[r2SCAN+rVV10//rev-vdW-DF2] elementary step MoO(OH)Cl₂* + * → MoO₂Cl₂* + H* on Mo(111) (remark: this method puts whole depositions too far uphill): energy change of the surface reaction, each species adsorbed on its own = -0.54 eV
[optB88-vdW//rev-vdW-DF2] dissociation of adsorbed cyclo[C(CC)CCC(CH₂)CHCH] into cyclo[C(CC)CCC(CH)CHCH]* and H* on Ru(101̄5) (remark: not checked against measurements): energy change of the surface reaction, each species adsorbed on its own = 0.34 eV
[rev-vdW-DF2//r2SCAN+rVV10] amorphous Si₃N₄ with surface densities of 4.3 NH₂ and 4.3 NH per nm², reaction RuO4 → RuO4* (in which the surface's Si-N bond parts) at a full inhibitor layer of benzenethiol (bound by PhSH + NH2* → C6H5S* + NH3; 3.4 per nm²), less one molecule per cell,, A = 1.16 nm² per cell (remark: not checked against measurements; its edge-sharing tetrahedra may be unusually reactive; one patch of a glass that a learned potential made; other bonds change too; the slab has a lower form): ΔE_rxn (separated reactants → adsorbed products) = 0.84 eV
[rev-vdW-DF2//r2SCAN+rVV10] non-crystalline SiO₂ with 4.1 surface OH groups per square nanometer, reaction O-H* + MoOCl4 → O-MoCl4(OH)*, A = 1.45 nm² per cell (remark: not checked against measurements; one patch of a glass that a learned potential made; the product is barely a minimum; the slab has a lower form): ΔE_rxn (separated reactants → adsorbed products) = -0.04 eV
[optB88-vdW//rev-vdW-DF2] the reaction cyclo[CH2CH2CH2CH2CH2CH]* → cyclo[CH2CH2CH2CH2CHCH]* + H* on Si-terminated C54-TiSi2(111) (remark: not checked against measurements): energy change of the surface reaction, each species adsorbed on its own = 0.40 eV
[RPBE//rev-vdW-DF2] *COH → *CO + *H on TaSi₂(101̄2) (Si-terminated) (remark: not checked against measurements): energy change of the surface reaction, each species adsorbed on its own = -0.92 eV
[r2SCAN+rVV10//rev-vdW-DF2] reaction Al(CH3CH(CH2)CH3)(N(CH3)2)* → Al(CH3CH(CH2)CH3)* + N(CH3)2* on Al/Sc-terminated Al3Sc(111) (remark: this method puts whole depositions too far uphill): energy change of the surface reaction, each species adsorbed on its own = 0.32 eV
[r2SCAN+rVV10//rev-vdW-DF2] elementary step SiH₂F* + * → SiH₂* + F* on Ir(111) (remark: not checked against measurements): energy change of the surface reaction, each species adsorbed on its own = 0.84 eV
[r2SCAN+rVV10//rev-vdW-DF2] the reaction SiN* → N* + Si* on Si-terminated tetragonal MoSi2(112) (remark: not checked against measurements; the surface itself rearranges): energy change of the surface reaction, each species adsorbed on its own = -0.02 eV
[r2SCAN+rVV10] hydroxylated m-ZrO₂(1̄11), bridging OH coverage 4.5 nm⁻², reaction O-H* + Mo(PhEt)2 → O-Mo(PhEt)(PhEt·H)* (Mo(PhEt)2 = bis(ethylbenzene)molybdenum), A = 1.33 nm² per cell (remark: not checked against measurements): ΔE_rxn (separated reactants → adsorbed products) = -0.49 eV
[rev-vdW-DF2//r2SCAN+rVV10] clean tungsten (110) surface, reaction C2H5S* → C2H4 + SH* at a full inhibitor layer of diethyl sulfide (bound by Et2S → C2H5S* + C2H5*; 2.7 per nm²), A = 1.48 nm² per cell (remark: r2SCAN+rVV10 missed its lab check on layers' densities and losses): energy of reaction to the separated products = 1.60 eV
[r2SCAN+rVV10] (2×1) Si(100) with H on every dimer atom, one each, etch step (*Si)2(*SiH)SiH + F2(g) → (*Si)(*SiH)SiHF + *SiF (F2 breaking the Si-Si back bond), surface area of 1.18 nm² per cell (remark: not checked against measurements): reaction energy with the separated reactants as the zero of energy = -6.92 eV, reaction energy relative to the separated reactants, at the most favorable site found = -7.00 eV
[r2SCAN+rVV10//rev-vdW-DF2] the reaction Rh(CH2CHCH2)2(CH2CHCH)* → Rh(CH2CHCH2)2* + CH2CHCH* on Rh(211) (remark: this method puts whole depositions too far uphill; the slab's lower magnetic state isn't used): energy change of the surface reaction, each species adsorbed on its own = -0.55 eV
[rev-vdW-DF2] *CH₃N → *CH₃ + *N on Al₃Ta(110) (Al-terminated) (remark: not checked against measurements): energy change of the surface reaction, each species adsorbed on its own = 0.34 eV
[r2SCAN+rVV10] amorphous carbon-doped silicon oxide (SiCOH) with a methyl/Si molar ratio of unity (represented by Si₂₂C₂₂O₃₃H₆₆), reaction Si-O + H2 → Si-H + H-O of one molecule with one Si-O bond, for one 1.63 Å Si–O bond selected for low transition-state energy, attacked Si coordinated by 3 O and 1 C, leaving O by 2 Si, Si–O–Si angle 132° (remark: this method missed its lab check on reaction energies; the glass is a bond-switching model): E(product) − E(empty glass) − E(free molecule) = 1.26 eV
[HSE06-D3(BJ)//r2SCAN+rVV10] non-crystalline Al₂O₃ with 7.2 surface OH groups per square nanometer, reaction Mo(CO)6 → Mo(CO)5* + CO at a full inhibitor layer of ethanol (bound by EtOH + OH* → C2H5O* + H2O; 5.4 per nm²), less one molecule per cell,, A = 1.11 nm² per cell (remark: not checked against measurements; one patch of a glass that a learned potential made; the separated products may be too high; the slab has a lower form): reaction energy between isolated reactants and isolated products = 2.17 eV
[optB88-vdW//rev-vdW-DF2] reaction Ti(N(CH3)2)2Cl2* → Ti(N(CH3)2)2Cl* + Cl* on Al-terminated Al3Ti(110) (remark: this method puts whole depositions too far uphill): energy change of the surface reaction, each species adsorbed on its own = 0.15 eV
[r2SCAN+rVV10//rev-vdW-DF2] the reaction SiH3F* → SiH3* + F* on Ni-terminated δ-Ni2Si(100) (axes b < a < c) (remark: not checked against measurements): energy change of the surface reaction, each species adsorbed on its own = 0.18 eV
[HSE06-D3(BJ)//r2SCAN+rVV10] non-crystalline HfO₂ with 6.7 surface OH groups per square nanometer, reaction O-H* + Hf(MeCp)2Me2 → O-Hf(MeCp)Me2* + MeCpH (Hf(MeCp)2Me2 = dimethylbis(methylcyclopentadienyl)hafnium) at a full inhibitor layer of bis(dimethylamino)dimethylsilane (bound by SiMe2(NMe2)2 + H* → SiC4H12N* + C2H7N; 1.7 per nm²), less one molecule per cell,, A = 1.19 nm² per cell (remark: not checked against measurements; a surface atom is drawn up, over an unknown barrier; one patch of a glass that a learned potential made): ΔE_rxn (separated reactants → adsorbed products) = -0.41 eV, reaction energy between isolated reactants and isolated products = 0.54 eV
[rev-vdW-DF2] elementary step N(CH₃)₃* + * → CH₃N(CH₂)CH₃* + H* on Co(0001) (remark: not checked against measurements): energy change of the surface reaction, each species adsorbed on its own = -0.13 eV
[rev-vdW-DF2] *SiN(C(CH₃)(NCH₃))(CH₃) dissociation to *Me-amd + *Si on Ni(111), Me-amd: N,N'-dimethylacetamidinate (remark: not checked against measurements): energy change of the surface reaction, each species adsorbed on its own = 0.11 eV
[RPBE//r2SCAN+rVV10] fully strained Si₀.₇₅Ge₀.₂₅(001)-(2×1) on the Si lattice, H-covered, in-plane strain −1.0%, reaction H* + H* → H2(g) (recombinative desorption) at neighbouring atoms of two dimers in one row (Si-H and Ge-H), A = 2.36 nm² per surface cell (remark: not checked against measurements; one random arrangement of the alloy): reaction energy ΔE_r to the isolated products = 1.77 eV, reaction energy to the adsorbed products, before desorption = 1.79 eV, product desorption energy = -0.02 eV
[r2SCAN+rVV10//rev-vdW-DF2] the reaction Mo((CH3)3CN)2(N(CH3)2)(NH2)* → Mo((CH3)3CN)2(HN(CH3)2)(NH)* on Mo/N-terminated β-Mo2N(001) (remark: this method puts whole depositions too far uphill): energy change of the surface reaction, each species adsorbed on its own = 1.63 eV